Calculated properties

1. Al$_{2}$AuLa$_{6}$ in P$\bar{6}$2m, hexagonal: DFT (r2SCAN) Al 3p electron count per atom (filled states) 2.0, centre of gravity of the occupied Al 3p states with respect to the Fermi energy -1.19 eV
2. BaV(BF4)F6 in Pnma: DFT (r2SCAN) Ba 5p electron count per atom (filled states) 6.0, occupied Ba 5p band center relative to the valence band maximum -8.17 eV, V 3d electron count per atom (filled states) 2.6, occupied V 3d band center relative to the valence band maximum -3.44 eV, B 2p electron count per atom (filled states) 0.8, occupied B 2p band center relative to the valence band maximum -3.98 eV
3. CuAuTe in C2/m: r2SCAN+rVV10 Te 5p electron count per atom (filled states) 4.4, centre of gravity of the occupied Te 5p states with respect to the Fermi energy -3.38 eV
4. Nb$_{5}$Sc in Cmmm, orthorhombic: DFT (r2SCAN) Sc 3d electron count per atom (filled states) 1.8, centre of gravity of the occupied Sc 3d states with respect to the Fermi energy -1.28 eV, Nb 4d electron count per atom (filled states) 4.3, centre of gravity of the occupied Nb 4d states with respect to the Fermi energy -1.63 eV
5. Ag$_{2}$Mg$_{3}$Pd in P$\bar{3}$m1, trigonal: DFT (r2SCAN) Pd 4d electron count per atom (filled states) 9.7, centre of gravity of the occupied Pd 4d states with respect to the Fermi energy -3.01 eV, Ag 4d electron count per atom (filled states) 9.9, centre of gravity of the occupied Ag 4d states with respect to the Fermi energy -5.45 eV
6. IrMgZr in Pnma, orthorhombic: DFT (r2SCAN) Zr 4d electron count per atom (filled states) 3.3, centre of gravity of the occupied Zr 4d states with respect to the Fermi energy -2.50 eV, Ir 5d electron count per atom (filled states) 8.2, centre of gravity of the occupied Ir 5d states with respect to the Fermi energy -2.91 eV
7. LiCaPuO5 in C2/c: r2SCAN+U Pu 6d electron count per atom (filled states) 1.7, occupied Pu 6d band center relative to the valence band maximum -3.50 eV, Pu 5f electron count per atom (filled states) 4.7, occupied Pu 5f band center relative to the valence band maximum -1.99 eV, O 2p electron count per atom (filled states) 4.6, occupied O 2p band center relative to the valence band maximum -2.25 eV
8. Zn4Ga5Al2 in Immm: DFT (r2SCAN) Al 3p electron count per atom (filled states) 1.9, centre of gravity of the occupied Al 3p states with respect to the Fermi energy -4.59 eV